YScO3 in R-3c | PET-OMat-S (machine-learned potential) | mean atomic volume: 12.8 Å3/atom
GaInBN3 in P3m1 | MACE-MPA-0 (machine-learned potential) | mean atomic volume: 10.9 Å3/atom
Cu2ZnGeTe4 in I-42m, +0.8% biaxial strain in the (001) plane | PBE+D3(BJ) | mean atomic volume: 27.6 Å3/atom
VW3Ge4Si4 in Imm2, at 7.5 GPa | SevenNet-0 (machine-learned potential) | mean atomic volume: 13.8 Å3/atom